DFT results

According to r2SCAN + T-matrix and Boltzmann transport, Cr on Si's site in 4H-SiC (space group P63mc) (4H polytype, hexagonal (h) Si site, neutral, 2 unpaired electrons, 1e20 defects/cm³, averaged over directions) (remark: this method missed its lab check; leaves out scattering by the defect's spin or reorientation) has a lattice thermal conductivity at room temperature with a boundary scattering length of 20 nm of 26.0 W/(m·K), a lattice thermal conductivity at room temperature with a boundary scattering length of 100 nm of 58.0 W/(m·K) and a lattice thermal conductivity at room temperature with a boundary scattering length of 1000 nm of 118 W/(m·K).